DFT results

W2MoTiSi5 (Cm) by PBEsol (remark: doubtful: the average over energy may be far from the value at the Fermi level itself, and can even change the other way) → density of states within about 0.2 eV of the Fermi level 0.177 states/eV per atom
CdTiCo<sub>6</sub>C<sub>2</sub> (P4/mmm, #123) by PBEsol (remark: doubtful) → density of states within about 0.2 eV of the Fermi level 0.532 states/eV per atom